{"formula": "sapphire (alumina)", "case": "vacancy on the aluminum sublattice next to a substitutional carbon impurity at the aluminum site, Q = 0, S = 1, ~C1", "xc": "PBEsol on HSE06 geometries", "remark": "the ground state is unsure", "combined contribution of all aluminum atoms to the net spin magnetisation [electrons]": -0.01, "combined contribution of all carbon atoms to the net spin magnetisation [electrons]": 0.00, "combined contribution of all oxygen atoms to the net spin magnetisation [electrons]": 2.01}
{"formula": "AlN (aluminum nitride)", "case": "nitrogen self-interstitial, defect charge +2, electron spin 1/2, point symmetry ~C1", "xc": "DD-PBE0 on HSE06 geometries", "combined contribution of all aluminum atoms to the net spin magnetisation [electrons]": 0.08, "combined contribution of all nitrogen atoms to the net spin magnetisation [electrons]": 0.92}